DFT results

* C7H4Cl4FGaO (P21/m): r²SCAN+rVV10 me* (7° from c*) 2.2 m0, electron mass parallel to the b-axis 6.5 m0, me* at 7° from a 6.5 m0
* monoclinic CuCrF5 (C2/m, No. 12): r²SCAN+U energy above the ground-state hull 39 meV atom⁻¹, ρ 3.89 g/cm^3
* tetragonal BaIrAgGa2 (P4/mmm, No. 123): r2SCAN ε″ (interband, 0.5 eV) 2.1, ε″ (interband, 0.75 eV) 1.8, ε″ (interband, 1 eV) 1.8, ε″ (interband, 1.25 eV) 3.0, ε″ (interband, 1.5 eV) 6.0, ε″ (interband, 2 eV) 9.3
* hexagonal Sc6ZnBi2 (P-62m, No. 189): r2SCAN principal component of the electric field gradient at the zinc site -3.48 ×10²¹ V/m², zinc electric field gradient (EFG) asymmetry parameter 0.00, Zn quadrupolar coupling constant CQ (absolute value) 10.3 MHz, highest NQR transition frequency for Zn 3.08 MHz, principal component of the electric field gradient at the bismuth site 3.74 ×10²¹ V/m², bismuth electric field gradient (EFG) asymmetry parameter 0.00
* triclinic C6H13Cl2NO2PtS (P-1, No. 2): r²SCAN+rVV10 N–H nearest-neighbor distance 1.03 Å, H–C nearest-neighbor distance 1.08 Å, N–O nearest-neighbor distance 1.44 Å, O–S nearest-neighbor distance 1.48 Å, N–Pt nearest-neighbor distance 2.06 Å, Pt–Cl nearest-neighbor distance 2.31 Å
* Zr2Co6B (Fm-3m): r2SCAN ΔEf -0.25 eV atom⁻¹
* triclinic Tl(NO3)2 (P1, No. 1): r2SCAN energy above the ground-state hull 0.0 meV atom⁻¹, crystal binding energy relative to isolated atoms 3.61 eV atom⁻¹, ρ 4.14 g/cm^3, formation energy with SOC -0.401 eV atom⁻¹
* monoclinic RuRh2Pt3 (P2_1/m, No. 11): r2SCAN 4d-projected local density of states at the Fermi level per eV per ruthenium atom 1.56, 4d-projected local density of states at the Fermi level per eV per rhodium atom 1.39, 5d-projected local density of states at the Fermi level per eV per platinum atom 0.98
* hexagonal CaMnGe3 (P6_3/mmc, No. 194): r2SCAN electronic DOS at the Fermi energy 0.23 per eV per atom
* Nb2C (Pbcn): r2SCAN lightness in the CIE L*a*b* color space 77, a* value -1, b* 0.00, CIELAB chroma C* 1
* Cs2SnTe3 (P-1): r²SCAN+rVV10 volume per atom 46.6 Å³/atom
* tetragonal Na2BaU2O7 (I4/mmm, No. 139): r²SCAN+U shifted to the HSE06 gap long-wavelength index of refraction 1.94, ε_inf 3.75, RI at 589 nm 1.98, Δn (long-wavelength limit) 0.042, Δn(589 nm) 0.040, νd 31